Computed values

formula & space group & system & functional & remark & result \\
\hline
rhombohedral MgAlInO$_4$ & R3m & - & SevenNet-0 (machine-learned potential) & without LO-TO splitting & top optical phonon 669 cm-1 \\
ZrTaSi2 & Pmm2 & - & PET-OMAD-S (machine-learned potential) & doubtful: it relaxed to a cell whose proportions differ from the given one's by over 8% & lowest optical phonon at the zone centre (negative if imaginary) 146.3 cm⁻¹ \\
GeSnSSe$_3$ & - & sheet, at the lattice parameters of TiSnSSe$_3$ & DFT (PBE) & doubtful & ionization energy 5.8 eV \\
W2Si3C5 & I-4m2 & - & PET-MAD-S 1.6 (machine-learned potential) & - & energy of formation 0.1 eV/atom \\